a bilayer of WSSe (Se-W-S from the bottom) on WSSe (S-W-Se from the bottom) midway between AbA BcB and AbA CaC stacking, sites lettered from the bottom, anions in capitals, doped by two symmetric gates, carriers at 300 K, atoms held fixed / rev-vdW-DF2 (remark: not checked against measurements) / Fel − Fel(AbA BcB) at 3×10¹³ holes per cm² 14.81 meV per unit cell / Fel − Fel(AbA BcB) at 1×10¹³ holes per cm² 14.61 meV per unit cell / Fel − Fel(AbA BcB) at 0.3×10¹³ holes per cm² 14.48 meV per unit cell / electronic free energy relative to AbA BcB stacking with no carriers 14.41 meV per unit cell / electronic free energy vs. AbA BcB stacking at 0.3×10¹³ e⁻/cm² 14.40 meV per unit cell / electronic free energy vs. AbA BcB stacking at 1×10¹³ e⁻/cm² 14.36 meV per unit cell
a parallel bilayer of WS2 on MoS2 midway between AbA BcB and AbA CaC stacking, sites lettered from the bottom, anions in capitals, strained to a common lattice, doped by two symmetric gates, carriers at 300 K, atoms held fixed / rev-vdW-DF2 with spin-orbit coupling (remark: not checked against measurements) / Fel − Fel(AbA BcB) at 3×10¹³ holes per cm² 16.35 meV per unit cell / Fel − Fel(AbA BcB) at 1×10¹³ holes per cm² 15.68 meV per unit cell / Fel − Fel(AbA BcB) at 0.3×10¹³ holes per cm² 15.38 meV per unit cell / electronic free energy relative to AbA BcB stacking with no carriers 15.24 meV per unit cell / electronic free energy vs. AbA BcB stacking at 0.3×10¹³ e⁻/cm² 15.30 meV per unit cell / electronic free energy vs. AbA BcB stacking at 1×10¹³ e⁻/cm² 15.40 meV per unit cell
a parallel bilayer of H-MoTe2 midway between AbA BcB and AbA CaC stacking, sites lettered from the bottom, anions in capitals, doped by two symmetric gates, carriers at 300 K, atoms held fixed / rev-vdW-DF2 with spin-orbit coupling (remark: not checked against measurements) / Fel − Fel(AbA BcB) at 3×10¹³ holes per cm² 22.66 meV per unit cell / Fel − Fel(AbA BcB) at 1×10¹³ holes per cm² 22.72 meV per unit cell / Fel − Fel(AbA BcB) at 0.3×10¹³ holes per cm² 22.68 meV per unit cell / electronic free energy relative to AbA BcB stacking with no carriers 22.64 meV per unit cell / electronic free energy vs. AbA BcB stacking at 0.3×10¹³ e⁻/cm² 22.65 meV per unit cell / electronic free energy vs. AbA BcB stacking at 1×10¹³ e⁻/cm² 22.64 meV per unit cell
stack of two identically oriented WSe2 monolayers with an interlayer registry halfway between AbA BcB and AbA CaC, stacking listed bottom to top, anions in uppercase, symmetric dual-gate doping, electronic temperature 300 K, fixed atomic positions / rev-vdW-DF2 (remark: not checked against measurements) / Fel − Fel(AbA BcB) at 3×10¹³ holes per cm² 17.21 meV per unit cell / Fel − Fel(AbA BcB) at 1×10¹³ holes per cm² 16.77 meV per unit cell / Fel − Fel(AbA BcB) at 0.3×10¹³ holes per cm² 16.52 meV per unit cell / electronic free energy relative to AbA BcB stacking with no carriers 16.40 meV per unit cell / electronic free energy vs. AbA BcB stacking at 0.3×10¹³ e⁻/cm² 16.41 meV per unit cell / electronic free energy vs. AbA BcB stacking at 1×10¹³ e⁻/cm² 16.40 meV per unit cell